DFT results

We ran optB88-vdW//rev-vdW-DF2 on the reaction CH3C(O)2CHC(CH2)O* → CH3C(O)2CHC(CH)O* + H* on Mo(110) (remark: not checked against measurements) and found that its reaction energy (each species adsorbed separately) is -0.18 eV.